Ag7(SeO3)4 (P1), (100) surface, slab: large | DFT-r2SCAN | OCH3 adsorption energy (r2SCAN): 0.68 eV